orthorhombic magnesium silicon nitride (010) surface in No. 33, 9.7 Å film by DFT (r2SCAN) -> surface energy γ 2.19 J m-2
2H-tantalum disulfide, sheet, 4 layers by DFT (r2SCAN) -> mean density of states in a window of roughly ±0.2 eV centred on E$_F$ 0.720 states/eV per atom
ordered Bi$_2$S$_{1.5}$Se$_{1.5}$ in No. 6, Pb substituting for Bi (PbBi) (site 7 of 8), 1 in 16 by rVV10 -> substitution energy E$_{sub}$ 0.46 eV
Au (gold), neutral monovacancy (VAu), 27-atom cell, from the pure elements by SevenNet-0 (machine-learned potential) -> ΔE$_f$ 0.27 eV [measured: Au (fcc, Fm-3m): vacancy formation energy = 0.94 eV (monovacancy, quenching)]
MgAl$_2$ in No. 227, neutral Al vacancy (VAl), 48-atom cell, Mg-rich by DFT (PBE) (remark: doubtful: it includes the strain energy of another functional's geometry) -> ΔE$_f$ 0.57 eV
NiTi (010) surface in No. 11, 11.9 Å film by DFT (PBEsol) -> WF 4.35 eV
GaAlO$_3$ (0001) surface in No. 148, 4.5 Å film by PBE+D3 -> VBM depth below vacuum 5.96 eV
ScGa$_3$C$_3$ (11$\bar{2}$0) surface in No. 187, 3.4 Å film by DFT (PBEsol) -> mean density of states in a window of roughly ±0.2 eV centred on E$_F$ 0.476 states/eV per atom